DFT results

Formula; Space group; Case; Theory; Remark; Result
Au3In; -; film, in (001) orientation,, roughly 10 angstroms thick; DFT (PBEsol); doubtful; WF 4.78 eV
AgSbO3; #12; Sb-site Bi, sublattice concentration 1/6; optB88-vdW; doubtful: it includes the strain energy of another functional's geometry; substitution energy E_sub 2.32 eV
chalcopyrite CuInSe2; I-42d; Pt substituting for Cu, 1 in 8; vdW-DF3-opt1; -; substitution energy E_sub 1.29 eV
CuF3; C2/m; sheet, 1 layer; r2SCAN+D4; -; max. atomic spin moment ms 1.205 Bohr magnetons
Al2TaNbO8; C2; neutral Ta-on-Al antisite (site 2 of 2), 24-atom cell, from the pure elements; AM05; doubtful: it includes the strain energy of another functional's geometry; formation energy 2.70 eV
Ta4Mo3; #139; Ta-site Hf (14-fold site), sublattice concentration 1/20; PET-OMAD-S (machine-learned potential); -; substitution energy E_sub 0.49 eV
SnS2; -; sheet; HSEsol; -; "computed largest energy gap near the Fermi level 2.416 eV; computed E_gap (HOMO-LUMO) 2.416 eV"
CrAl; Pnma; neutral Cr vacancy (next to 10 Al and 4 Cr), 32-atom cell, Al-rich; DFT (PBEsol); doubtful; formation energy 1.85 eV
CoPt2Ge4; #12; -; r2SCAN+rVV10; -; mean density of states in a window of roughly ±0.2 eV centred on EF 0.309 states/eV per atom
Cs2TeCl4I2 (101) surface; #139; 12.5 Å thin film; DFT-LDA; doubtful: it includes the strain energy of another functional's geometry; surface energy σ 0.09 J/m²
Pd5Au; #123; -; r2SCAN meta-GGA; -; "length of lattice vector a 2.787 Å; unit-cell parameter c 11.85 Å; density ρ 13.15 g/cm^3; mean nearest-neighbour distance 2.764 Å; avg. distance from Au to its 12 NNs 2.831 Å"
Sr2Pb4I11Br; #6; -; rVV10; -; "hole conductivity effective mass (directional harmonic mean) 0.848 m_e; enthalpy of mixing ΔH_mix from the R-3m end members SrPb2Br6 and SrPb2I6 -7.851 meV per atom"